First-principles data

Formula  Case  Method  Remark  Lattice thermal conductivity at 300 K for a defect concentration of 1 × 10²¹ cm⁻³ [W/(m K)]
3C-silicon carbide  vanadium incorporated on the C sublattice, charge +1, 2 unpaired electrons, V relaxed off the site, like an interstitial beside a vacancy, no free-carrier scattering  HSE06 (partly with r2SCAN force constants) + T-matrix and Boltzmann transport  the same calculation in r2SCAN missed its lab check on dopants that give free carriers; the defect's scattering is probably a little low; leaves out scattering by the defect's spin or reorientation; may not be converged in the phonon mesh; rough, as it's largely extrapolated to long waves  53.6